Computed values

wurtzite GaN (P63mc, No. 186), complex of substitutional Cd on the Ga site and substitutional Cd on the Ga site (CdGa–CdGa), charge +1, spin 3/2, about C1 symmetry, nucleus: N with 3 Ga at 1.94 to 1.96 Å and 1 Cd at 2.23 Å, 3.6 Å from the atom with the most spin
functional: r²SCAN on HSE06 geometries
remark: in a test radical the isotropic part was over 25% off the all-electron value
isotropic part of the nitrogen-14 hyperfine tensor: 4.64 MHz
¹⁴N anisotropic hyperfine constant b (A∥ = a + 2b): 3.16 MHz

wurtzite AlN (P63mc), Be on Al's site next to Hf on Al's site, charge -1, spin 1/2, about C1 symmetry, nucleus: N with 4 Al at 1.87 to 1.90 Å, 3.5 Å from the atom with the most spin
functional: r²SCAN on HSE06 geometries
remark: in a test radical the isotropic part was over 25% off the all-electron value
isotropic part of the nitrogen-14 hyperfine tensor: 21.9 MHz
¹⁴N anisotropic hyperfine constant b (A∥ = a + 2b): 1.41 MHz

c-BN, substitutional Ti on the B site (TiB), charge -1, spin 1, about Td symmetry, nucleus: N with 4 B at 1.56 to 1.59 Å, 3.0 Å from the atom with the most spin, mean of 12 alike
functional: r²SCAN on HSE06 geometries
remark: in a test radical the isotropic part was over 25% off the all-electron value
isotropic part of the nitrogen-14 hyperfine tensor: 0.57 MHz
¹⁴N anisotropic hyperfine constant b (A∥ = a + 2b): 0.19 MHz

β-Si3N4, complex of Si on the N site and Si on the N site (SiN–SiN), charge -1, spin 1/2, on the N site with 3 Si at a mean 1.73 Å and the N site with 3 Si at a mean 1.73 Å, about C1 symmetry, nucleus: N with 3 Si at 1.69 to 1.77 Å, 1.77 Å from the atom with the most spin
functional: PBEsol on HSE06 geometries
remark: this charge is never the stable one
isotropic part of the nitrogen-14 hyperfine tensor: 34.6 MHz
¹⁴N anisotropic hyperfine constant b (A∥ = a + 2b): 4.92 MHz
¹⁴N nuclear quadrupole coupling constant: -1.22 MHz
Voronoi spin population of the atom: 0.117 electrons